Computed values

vdW-DF2 run on LaRuSi2 (010) surface (P2_1/m, no. 11), thickness t = 6.1 Å finished: work function = 3.98 eV